First-principles data

* cubic Si in Fd-3m, interstitial Cl at the 90° Shockley partial, Burgers vector 1/6⟨112⟩, line along ⟨110⟩, glide plane (111), core structure: glide set, with the double-period reconstruction, one defect per 15.4 Å of line: r²SCAN distance from Cl to its nearest atom (at the core, charge +1) 2.19 Å, Löwdin charge of Cl (at the core, charge +1) -0.04 e, distance of its best site from the core's centre (charge +1) 2.7 Å, excess Voronoi volume of its best site in the clean core (charge +1) 3.6 %
* hexagonal SrNi3Ge2 in P63/mmc, geometry optimized at the r²SCAN level: r2SCAN+SOC + Boltzmann transport with a constant relaxation time (remark: the same calculation in r2SCAN missed its lab check on Hall coefficients for a constant mean free path; so anisotropic that a polycrystal's value can lie far from the mean) ordinary weak-field Hall coefficient at 295 K (negative if electron-like) (field along a) 2.84 ×10⁻¹⁰ m³/C, ordinary weak-field Hall coefficient at 295 K (negative if electron-like) (field along c) 1.21 ×10⁻¹⁰ m³/C, ordinary weak-field Hall coefficient at 295 K (negative if electron-like) (averaged over directions) 2.29 ×10⁻¹⁰ m³/C
* I* on W(110): detailed balance with unit sticking on r2SCAN+rVV10//rev-vdW-DF2 (remark: the same calculation in rev-vdW-DF2 missed its lab check on binding energies) log10 of the desorption rate constant in s⁻¹ (200 °C) -26.4, log10 of the desorption rate constant in s⁻¹ (300 °C) -19.3, log10 of the desorption rate constant in s⁻¹ (400 °C) -14.4
* initially bare α-Al2O3(0001), after replacing 7.3 O per nm² by 2 F each, removal of one surface atom as AlF3(g), 1.37 nm² cell: r2SCAN+rVV10 (remark: not checked against measurements; a rebuilt layer, which a real surface needn't reach; an upper bound) removal energy (at the easiest site found, with any ligands taken from the surface) 3.68 eV
* Σ3 (112)[1-10] symmetric tilt CSL boundary in CsCl-type NiAl with Ni substituted by Co, one segregated atom for every 0.80 nm² of boundary: GGA-PBEsol (remark: not checked against measurements) Rice-Wang change in the work of separation per solute atom (negative if embrittling) (solute at its most stable site on either fracture surface) 0.00 eV
* layered hexagonal phase of AlN with a gadolinium cation fraction of 8.33%, constrained to stay flat, -1% biaxial strain relative to the wurtzite phase's (0001) plane, one Al44Gd4N48 SQS cell: HSE06 on r2SCAN+rVV10 geometries (remark: this method missed its lab check; 4f levels left out) calculated band gap (counting any defect levels) 3.7 eV
* 4H-SiC, B interstitial, polytype 4H, defect charge +1, defect conc. 1E20/cm3, excl. free-carrier scattering, directional avg.: PBEsol (partly with r2SCAN force constants) + T-matrix and Boltzmann transport (remark: the same calculation in r2SCAN missed its lab check on dopants that give free carriers; the defect's scattering is probably a little low; from a small supercell, whose images affect the defect strongly) lattice thermal conductivity at 300 K (free paths limited by boundaries to 20 nm) 24.8 W/(m K), lattice thermal conductivity at 300 K (free paths limited by boundaries to 100 nm) 56.1 W/(m K), lattice thermal conductivity at 300 K (free paths limited by boundaries to 1000 nm) 126 W/(m K)
* HfZrO4 in Pc, C on O's site next to Sr on Hf's site, polar orthorhombic phase, Hf and Zr in alternate (001) planes, charge +4, at a 3-fold site of O, C1 symmetry: RPBE at r2SCAN's lattice (remark: the structure changed as it relaxed) mean distance from C to 3 O neighbours (for the defect's C) 1.288 Å
* amorphous InGaZnO4 of low density (5.53 g/cm³), O atom (bonded to 2 In, 1 Ga and 1 Zn; 3.03 Å from the defect) at an O vacancy holding one H (charge +1; as H on metal; the missing O was bonded to 1 In, 1 Ga and 1 Zn; nearest metals Ga at 1.7 Å, Zn at 2.0 Å, In at 2.3 Å, Ga at 2.8 Å and Ga at 3.3 Å): r²SCAN (remark: such values missed their lab check; a learned potential made the glass; includes a lasting rearrangement of the glass) quadrupole coupling C_Q of ¹⁷O -1.72 MHz, field-gradient asymmetry η 0.85
* orthorhombic Pca2_1 HfO2 with Al and Ce on 6.25% and 3.12% of the cation sites and compensating V_O on 1.56% of the O sites, σ = 0, single SQS configuration, Hf29Al2CeO63: HSE (remark: not checked against measurements) mean optical permittivity 4.39
* hydrogenated amorphous SiCN with 39 atomic percent hydrogen (simulated as Si36N22C28H54), reaction Si-C + HF → Si-F + H-C of one molecule with one Si-C bond, at a single typical bond 1.85 Å long, where the attacked Si has 1 Si–H, 1 Si–N and 2 Si–C bonds and the leaving C has 1 C–H and 3 C–Si bonds, the reacting one at 106°, 110° and 116° to the others: rev-vdW-DF2 on r2SCAN+rVV10 geometries (remark: barely checked against measurements; the glass is a bond-switching model; probably about 0.2 eV too low, to judge by coupled cluster on molecules) transition-state energy (relative to the free gas and the empty glass) 1.74 eV, activation barrier (from the molecule's lowest state beside the bond) 2.40 eV
* hexagonal GaN in P63mc, Na on Ga's site at the threading screw (c-type) dislocation, pure screw, b = [0001] along its own line, minimum-energy core found, single defect in a cell 10.4 Å long along the line: HSE06 on r2SCAN geometries (remark: not checked against measurements) most stable charge state (at the core, Fermi level at mid-gap) 1 e, most stable charge state (in the bulk, Fermi level at mid-gap) -2 e, transition level above the bulk valence band (+1/0, at the core) 1.88 eV, transition level above the bulk valence band (0/-2, at the core) 2.24 eV, transition level above the bulk valence band (+1/0, in the bulk) 0.51 eV, transition level above the bulk valence band (0/-1, in the bulk) 0.97 eV
* gas-phase reaction SiEt(OMe)3 → SiEt(OMe)2 + OMe: a collision-limit estimate on r2SCAN-D4//PBE0-D3(BJ) (remark: not checked against measurements) log10 of an upper bound on the high-pressure rate constant in s⁻¹ (200 °C) -32.8, log10 of an upper bound on the high-pressure rate constant in s⁻¹ (300 °C) -23.7, log10 of an upper bound on the high-pressure rate constant in s⁻¹ (400 °C) -17.2
* Nb2SnC MAX phase in P63/mmc, (10-11) top surface, current in that plane and perpendicular to [-12-10], single crystal with fully diffuse surfaces: r2SCAN + a Boltzmann size-effect model (remark: not checked against measurements; its bulk resistivity comes from a calculation that missed its lab check) thin-film resistivity at 295 K (5 nm thick) 48.7 μΩ cm, thin-film resistivity at 295 K (10 nm thick) 39.2 μΩ cm, thin-film resistivity at 295 K (20 nm thick) 34.2 μΩ cm
* gas-phase dissociative ionization e⁻ + BH(OMe)2 → BH(OMe) + OCH3⁺ (rearranged) + 2 e⁻: PBE0-D3(BJ)//ωB97X-D3(BJ) (remark: not checked against measurements) thermochemical threshold energy at 0 K 12.94 eV
* 8-formula-unit anatase TiO2 supercell with 3 Ge substituted for Ti, one SQS realization, zero-stress geometry, s.g. P2, axes in the parent anatase setting with a ≤ b: LDA (remark: the same calculation in PBEsol on the r2SCAN+rVV10 structure missed its lab check) optical permittivity along a 5.60, optical permittivity along b 5.60, optical permittivity along c 5.55